Computed values

| Crystal | System | Functional | Remark | Result |
|---|---|---|---|---|
| Ti in place of one Rh atom 0.7 Å below the stepped Rh(211) surface | - | BEEF-vdW on rescaled rev-vdW-DF2 geometries | the same calculation in rev-vdW-DF2 missed its lab check on pure metals | substitutional energy of Ti at the Rh site (μ_Ti and μ_Rh from the pure solids) -2.34 eV; E_segr from a like site at 4.5 Å depth to this site (negative if exothermic) -0.12 eV |
| bare W(110) | tetrakis(dimethylamido)hafnium adsorbed on a full inhibitor layer of methanesulfonic acid (bound by MeSO3H → CH3SO3* + ½ H2; 6.1 per nm²), 1.48 nm² cell | transition-state theory on optB88-vdW//r²SCAN+rVV10 | not checked against measurements; with estimated vibrations | Arrhenius desorption activation energy of the intact molecule at 250 °C 0.85 eV; log10 of the molecular desorption rate constant in s⁻¹ at 150 °C 9.0; log10 of the molecular desorption rate constant in s⁻¹ at 250 °C 11.0; log10 of the molecular desorption rate constant in s⁻¹ at 350 °C 12.2 |